InS, sheet, two layers, turned 180°, S over a hollow by RPBE => electron affinity 4.6 eV
GaSe, sheet, two layers, parallel, Se over Ga by vdW-DF-cx => electron affinity 4.0 eV